Calculated properties

Q: What does r2SCAN give for the (201) symmetric tilt boundary about the [010] axis in rutile-phase TiO2 (remark: may depend on the cell's size)?
A: The r_max of interstitial sites (site centre to nearest nucleus) is 2.32 Å.

Task: estimate the scalar-relativistic Hartree-Fock result for a two-atom system of uncharged Zn and Br in free space (lowest electronic state found, relative to the separate atoms) (remark: not checked against measurements).
Answer: interatomic potential at 2 Å -0.778 eV and interatomic potential at 2.2 Å -1.503 eV

Q: What does PBE0-D3(BJ)//ωB97X-D3(BJ) give for the gas-phase dissociative ionization e⁻ + GeMeCl3 → GeCl3⁺ + CH3 + 2 e⁻ (remark: not checked against measurements)?
A: The thermochemical threshold E_th(0 K) is 11.78 eV.

Task: estimate the RPBE on r²SCAN+rVV10 geometries result for one Rh atom on free-standing graphene with a single C vacancy, at 4% biaxial tension (remark: not checked against measurements; leaving the opening costs more).
Answer: penetration barrier through the sheet from the landing site 2.24 eV

Task: estimate the harmonic transition-state theory on RPBE//rev-vdW-DF2 result for the splitting of an adsorbed NHNH molecule into 2 NH adspecies on Ru(10-11).
Answer: 200 °C forward rate constant, log10(k/s⁻¹) 7.5, 300 °C forward rate constant, log10(k/s⁻¹) 8.5, 400 °C forward rate constant, log10(k/s⁻¹) 9.3, common logarithm of the rate constant of the back reaction in s⁻¹ per site, at 300 °C and unit coverages -7.0 and log10 of the reactive sticking coefficient at 300 °C 0.0

Task: estimate the LAK on r²SCAN geometries result for an O atom (bonded to 3 Ga at 1.80 to 1.99 Å) in amorphous In-Ga oxide (In:Ga = 1:1) (defect-free, quenched sample 1) (remark: such values missed their lab check; a learned potential made the glass).
Answer: ¹⁷O QCC (C_Q) 4.84 MHz

Task: estimate the r²SCAN with a full core hole result for an O atom (neighbours Zn at 2.08 Å (which has 5 O), Zn at 2.09 Å (5 O), In at 2.10 Å (5 O), In at 2.12 Å (5 O)) in amorphous In-Zn oxide (In:Zn = 1:3) (defect-free, quenched sample 2, 1 eV broadening, energy scale calibrated to ZnO's measured peak) (remark: such values missed their lab check; a learned potential made the glass).
Answer: O K-edge absorption onset at a cross section of 0.25 Mb 531.15 eV, E_centroid (O K-edge XAS, 528–548 eV) 538.60 eV, E_peak (O K-edge XAS, peak 1 of 2) 532.4 eV and energy of the 2nd of 2 maxima in the oxygen K-edge X-ray absorption spectrum 539.3 eV

Q: What does rev-vdW-DF2 give for Sc7Cl12 (space group R-3, #148) (remark: not checked against measurements; has imaginary modes; its phonons are doubtful; open d shells are described poorly without a U)?
A: The Gibbs free energy of formation at 200 °C from solid Sc and Cl2 gas at 1 bar (harmonic approximation) is -1.708 eV atom⁻¹, the Gibbs free energy of formation at 300 °C from solid Sc and Cl2 gas at 1 bar (harmonic approximation) is -1.657 eV atom⁻¹ and the Gibbs free energy of formation at 400 °C from solid Sc and Cl2 gas at 1 bar (harmonic approximation) is -1.606 eV atom⁻¹.

Task: estimate the ωB97M-V/SMD//B3LYP-D4 result for the first intermediate in the aqueous oxidation of the Ge-Si bond of Ge(SiH3)(OH)2-SiH3 (a cluster model of SiGe) by H2O2 (3 further explicit waters, etchant at 1 mol/L, multistep oxidation; at this point: with the bond whole).
Answer: Wiberg index of the scissile Ge–Si bond to the leaving group 0.45, intrinsic atomic orbital (IAO) charge on the Ge center 0.60 e and IAO charge on the leaving Si 0.81 e

Task: estimate the HSE06 on r²SCAN+rVV10 geometries result for a Pca2_1 HfO2 (101) slab in vacuum (8 cation layers) (polar axis c, at -3% biaxial strain, with 1 × (OH⁻ added on the positive face and H⁺ added on the negative face) per 34 Å² cell) (remark: not checked against measurements; sensitive to the arrangement of H; the k-mesh can miss a band edge).
Answer: ionization energy at the positive polar face 6.88 eV, IE of the P⁻ face 6.72 eV, electron affinity (EA) on the face with positive polarisation charge 1.55 eV, EA of the negatively polarized surface 1.39 eV and calculated energy gap (counting any surface states) 5.3 eV

Q: What does RPBE//rev-vdW-DF2 give for atomic Si adsorbed on Si-terminated tetragonal MoSi2(112) precovered with 14.5 O per nm² (1.24 nm² cell) (remark: the same calculation in rev-vdW-DF2 missed its lab check on clean surfaces; the surface itself rearranges; the layer rearranges into a higher form than its reference, and a lower one may exist; the layer has a lower arrangement that the search missed; may include a further rebuilding of the surface)?
A: The E_form using SiH4 gas and H2 gas as references is 2.33 eV and the change in E_ads with respect to the pristine surface (positive = less strongly bound) is 2.31 eV.

Task: estimate the r²SCAN+rVV10//rev-vdW-DF2 result for the surface reaction Al(CH3)2* + TiCl4* → Al(CH3)2Cl* + TiCl3* on the Al-terminated γ-TiAl(110) surface (remark: the same calculation in rev-vdW-DF2 missed its lab check; the energy of spin polarization is rev-vdW-DF2's; only an estimate, as no saddle converged; the slab's lower magnetic state isn't used).
Answer: E_a relative to separately adsorbed reactants 0.37 eV

Task: estimate the harmonic transition-state theory on optB88-vdW//rev-vdW-DF2 result for the surface step AlH(N(CH3)3)* → AlH* + N(CH3)3* on the Al/Rh-terminated RhAl(110) surface (remark: the same calculation in rev-vdW-DF2 missed its lab check on barriers; further bonds break past the saddle).
Answer: 200 °C forward rate constant, log10(k/s⁻¹) 2.8, 300 °C forward rate constant, log10(k/s⁻¹) 4.8, 400 °C forward rate constant, log10(k/s⁻¹) 6.2 and common logarithm of the rate constant of the back reaction in s⁻¹ per site, at 300 °C and unit coverages 5.9

Q: What does PBEsol give for a Nb_{Sc} center in L12 Al3Sc (remark: not checked against measurements)?
A: The Ω_rel is -6.5 Å^3, the slope of the defect formation energy versus biaxial strain in the (001) plane (tensile positive) is 58 meV/% and the strain derivative of the defect formation energy under uniaxial tension along [100] is 24 meV/%.

Q: What does r²SCAN+rVV10 give for pyridine adsorbed on fluorinated α-Al2O3(0001), with 15.3 bridging F per nm² (coverage 0.73 per nm², intact)?
A: The d_min(C_ads···F_surf), nonbonded is 3.15 Å.

Q: What does DD-PBE0 on HSE06 geometries give for a N_{O} center in cubic Y2O3 (charge +3, spin 1, about C1 symmetry) (remark: this charge is never the stable one)?
A: The total net spin on nitrogen atoms is 1.31 electrons, the total net spin on oxygen atoms is 0.63 electrons and the total net spin on yttrium atoms is 0.06 electrons.